At the r2SCAN level, the (110) surface of PtVO4 (platinum vanadium oxide) (#109) (terminated by 2 O over PtV) shows an outer atoms move out from slab middle (O) of 0.06 Å.
According to r2SCAN, the (31-3) surface of Sc3Au2Ga4 intermetallic (#12) (terminated by Sc3Au2Ga4 over Sc3Au2Ga4) has an outer atoms move out from slab middle (Sc) of -0.12 Å and an outer atoms move out from slab middle (Au) of -0.05 Å.
According to r2SCAN, the (100) surface of Zr4GaN2 (zirconium gallium nitride) (#63) (terminated by Zr4GaN2 over Zr4GaN2) has an outer atoms move out from slab middle (Ga) of 0.15 Å and an outer atoms move out from slab middle (N) of -0.22 Å.
At the r2SCAN level, the (001) surface of MnGaSe3 (manganese gallium selenide) (#62) (terminated by Se over Se and Mn) shows an outer atoms move out from slab middle (Se) of 0.14 Å.
According to r2SCAN, the (101) surface of Ti3Ni4Sb4 (I-42m) (ending in half a plane of Sb over Ni) has an outer atoms move out from slab middle (Sb) of -0.12 Å.
At the r2SCAN level, a SrInAsO(11-20) slab (#186) (terminated by SrInAsO over SrInAsO) shows an outer atoms move out from slab middle (Sr) of -0.17 Å, an outer atoms move out from slab middle (In) of -0.42 Å, an outer atoms move out from slab middle (As) of 0.45 Å and an outer atoms move out from slab middle (O) of -0.55 Å.
At the r2SCAN+U level, the (100) surface of Ni2SiO4 (Fd-3m) (ending in half a plane of Ni2O4 over Si, Ni2O4, Si, Ni2O4, Si, Ni2O4 and Si) shows an outer atoms move out from slab middle (O) of 0.07 Å and an outer atoms move out from slab middle (Ni) of -0.14 Å.
According to r2SCAN+rVV10, the (001) surface of Sr4Bi2O (I4/mmm) (ending in Sr over Bi) has an outer atoms move out from slab middle (Sr) of -0.07 Å.